Simulation summary

formula & symmetry & case & method & remark & result \\
\hline
C & Fd-3m & As on C's site next to interstitial H, net spin 1 μB at charge +1 and 0 μB at charge 0, in a metastable form at charge +1 & HISS & the pair isn't bound at some charges; such barriers missed their lab check, and real ones can be far lower & Marcus capture barrier (hole capture at charge 0) 1.67 eV \\
zinc-blende GaAs & F-43m & Pd_Ga defect, μ_tot(q = +1) = 2 μB, μ_tot(q = 0) = 3 μB & DFT-HSE06 & the spin is unsure; such barriers missed their lab check, and real ones can be far lower & Marcus capture barrier (hole capture at charge 0) 0.00 eV \\
hexagonal GaN & - & (Ge_Ga + Vac_N) complex, spin magnetic moments of 0 and 1 μB in charge states +2 and +1, respectively, metastable in charge state +1 & DFT-HSE06 & the pair isn't bound at some charges; such barriers missed their lab check, and real ones can be far lower & Marcus capture barrier (electron capture at charge +2) 0.01 eV; classical capture barrier from the configuration-coordinate curves (hole capture at charge +1) 1.03 eV; Marcus capture barrier (hole capture at charge +1) 0.72 eV \\
beta-Ga2O3 & - & (Ca_Ga + Vac_Ga) complex, first Ga site 4-coordinate by O, mean 1.84 Å, second Ga site 4-coordinate by O, mean 1.84 Å, spin-only moments 4 μB (charge +2) and 3 μB (charge +1), charge +1 in a higher-lying local minimum & DD-r²SCAN & it has rearranged away from the named sites; one charge is never the lowest (negative U); the same atoms are lower as another defect; the spin is unsure; the host also self-traps holes; such barriers missed their lab check, and real ones can be far lower & Marcus capture barrier (hole capture at charge +1) 0.01 eV \\
B1 MgO & - & N_O defect, μ_tot(q = +1) = 2 μB, μ_tot(q = 0) = 1 μB & HISS & such barriers missed their lab check, and real ones can be far lower & Marcus capture barrier (hole capture at charge 0) 0.02 eV \\
sphalerite ZnTe & - & Vac_Te defect, μ_tot(q = +2) = 0 μB, μ_tot(q = +1) = 1 μB & HISS & one charge is never the lowest (negative U); one vibration describes it poorly; other motions may carry the capture; such barriers missed their lab check, and real ones can be far lower & Marcus capture barrier (electron capture at charge +2) 0.00 eV \\
monoclinic ZrO2 & P21/c & N on O's site, on the O site with 3 Zr neighbours at a mean 2.09 Å, net spin 0 μB at charge +5 and 1 μB at charge +4 & DFT-r2SCAN & it has rearranged away from the named sites; a lower electronic state was found; such barriers missed their lab check, and real ones can be far lower & Marcus capture barrier (electron capture at charge +5) 1.81 eV \\
tetragonal SrTiO3 & I4/mcm & Au on Ti's site, net spin 0 μB at charge +1 and 1 μB at charge 0 & HISS & one charge is never the lowest (negative U); the carrier changes its orbital on the way; depends on the cell's size; may include a distortion of the host itself; such barriers missed their lab check, and real ones can be far lower & Marcus capture barrier (electron capture at charge +1) 0.01 eV; classical capture barrier from the configuration-coordinate curves (hole capture at charge 0) 0.14 eV; Marcus capture barrier (hole capture at charge 0) 0.11 eV \\
wurtzite AlN & P63mc & Pt_Al defect, μ_tot(q = +1) = 2 μB, μ_tot(q = 0) = 3 μB & HISS & such barriers missed their lab check, and real ones can be far lower & Marcus capture barrier (hole capture at charge 0) 0.30 eV \\
diamond cubic Si & - & (Pt_Si + C_i) complex, spin magnetic moments of 1 and 0 μB in charge states +1 and 0, respectively, metastable in charge state +1 & DFT-r2SCAN & the same atoms are lower as another defect; the spin is unsure; such barriers missed their lab check, and real ones can be far lower & Marcus capture barrier (electron capture at charge +1) 1.80 eV; classical capture barrier from the configuration-coordinate curves (hole capture at charge 0) 0.01 eV; Marcus capture barrier (hole capture at charge 0) 0.01 eV \\
argutite (GeO2) & - & Pd_Ge defect, μ_tot(q = 0) = 0 μB, μ_tot(q = -1) = 1 μB & DD-r²SCAN & such barriers missed their lab check, and real ones can be far lower & Marcus capture barrier (electron capture at charge 0) 0.07 eV; classical capture barrier from the configuration-coordinate curves (hole capture at charge -1) 1.28 eV; Marcus capture barrier (hole capture at charge -1) 1.02 eV \\
alpha-quartz SiO2 & P3221 & (P_Si + Vac_Si) complex, spin magnetic moments of 1 and 0 μB in charge states 0 and -1, respectively, metastable in charge state 0 & DD-r²SCAN & the carrier changes its orbital on the way; such barriers missed their lab check, and real ones can be far lower & Marcus capture barrier (hole capture at charge -1) 0.44 eV \\
rutile TiO2 & P42/mnm & W_Ti defect, μ_tot(q = +2) = 0 μB, μ_tot(q = +1) = 1 μB & DD-r²SCAN & depends on the cell's size; the host also self-traps holes; from an extrapolated curve; such barriers missed their lab check, and real ones can be far lower & Marcus capture barrier (hole capture at charge +1) 1.12 eV \\
zinc-blende GaP & F-43m & Ta_Ga defect, μ_tot(q = +1) = 1 μB, μ_tot(q = 0) = 2 μB & DFT-HSE06 & such barriers missed their lab check, and real ones can be far lower & Marcus capture barrier (hole capture at charge 0) 1.11 eV \\
4H-SiC & - & (Al_Si + Si_C) complex, on the quasi-cubic site of C and the quasi-cubic site of Si, net spin 0 μB at charge +1 and 1 μB at charge 0 & HISS & such barriers missed their lab check, and real ones can be far lower & Marcus capture barrier (electron capture at charge +1) 2.37 eV; classical capture barrier from the configuration-coordinate curves (hole capture at charge 0) 0.08 eV; Marcus capture barrier (hole capture at charge 0) 0.05 eV \\
cubic CdTe & - & Os_Cd defect, μ_tot(q = +1) = 1 μB, μ_tot(q = 0) = 2 μB & DFT-HSE06 & the spin is unsure; such barriers missed their lab check, and real ones can be far lower & Marcus capture barrier (electron capture at charge +1) 0.13 eV; Marcus capture barrier (hole capture at charge 0) 0.38 eV \\
zinc-blende ZnSe & F-43m & Cu on Zn's site, net spin 1 μB at charge 0 and 0 μB at charge -1 & DD-r²SCAN & such barriers missed their lab check, and real ones can be far lower & Marcus capture barrier (hole capture at charge -1) 0.55 eV \\
rutile SnO2 & P42/mnm & N on O's site, net spin 0 μB at charge +5 and 1 μB at charge +4 & DD-r²SCAN & it has rearranged away from the named sites; the same atoms are lower as another defect; an unsure charge correction; such barriers missed their lab check, and real ones can be far lower & Marcus capture barrier (electron capture at charge +5) 0.42 eV; classical capture barrier from the configuration-coordinate curves (hole capture at charge +4) 0.16 eV; Marcus capture barrier (hole capture at charge +4) 0.15 eV \\
bixbyite In2O3 & Ia-3 & Ru on In's site, on the In site with 6 O neighbours at a mean 2.18 Å, net spin 2 μB at charge +1 and 1 μB at charge 0 & DFT-HSE06 & the carrier changes its orbital on the way; a real capture probably passes through an excited state; the host also self-traps holes; such barriers missed their lab check, and real ones can be far lower & Marcus capture barrier (hole capture at charge 0) 1.03 eV \\
beta-Si3N4 & P63/m & B on Si's site next to C on N's site, on the N site with 3 Si neighbours at a mean 1.73 Å, net spin 1 μB at charge +1 and 0 μB at charge 0 & HISS & other motions may carry the capture; the carrier changes its orbital on the way; such barriers missed their lab check, and real ones can be far lower & Marcus capture barrier (electron capture at charge +1) 1.14 eV \\
cubic CaF2 & Fm-3m & H_i defect, μ_tot(q = +1) = 0 μB, μ_tot(q = 0) = 1 μB & DD-r²SCAN & one charge is never the lowest (negative U); one vibration describes it poorly; the carrier changes its orbital on the way; from an extrapolated curve; such barriers missed their lab check, and real ones can be far lower & Marcus capture barrier (electron capture at charge +1) 0.27 eV \\
romarchite (SnO) & - & Vac_O defect, μ_tot(q = +1) = 1 μB, μ_tot(q = 0) = 0 μB & DFT-r2SCAN & one charge is never the lowest (negative U); the carrier changes its orbital on the way; from an extrapolated curve; such barriers missed their lab check, and real ones can be far lower & Marcus capture barrier (electron capture at charge +1) 0.00 eV; classical capture barrier from the configuration-coordinate curves (hole capture at charge 0) 0.10 eV; Marcus capture barrier (hole capture at charge 0) 0.10 eV \\
monoclinic HfO2 & P21/c & Ba on Hf's site next to interstitial H, net spin 1 μB at charge -2 and 0 μB at charge -3 & HISS & one charge is never the lowest (negative U); one vibration describes it poorly; the host also self-traps holes; such barriers missed their lab check, and real ones can be far lower & Marcus capture barrier (hole capture at charge -3) 0.15 eV \\
C-type Y2O3 & - & Sc_Y defect, Y site type: 6 × O at mean 2.28 Å, spin polarization 0 μB at q = 0 and 1 μB at q = -1 & DFT-r2SCAN & the host also self-traps holes; from an extrapolated curve; such barriers missed their lab check, and real ones can be far lower & Marcus capture barrier (hole capture at charge -1) 2.31 eV \\